Computed values

Calculations on SnCa6SiO2 (P4/mmm) with HSE06 yield a theoretical direct gap E_g,dir of 0.425 eV.

Calculations on Al3Cu2 (P-3m1) ((10-10)-plane biaxial strain: +0.8%) with MN15-L yield an average DOS within approximately ±0.2 eV of the Fermi level of 0.218 states/eV per atom.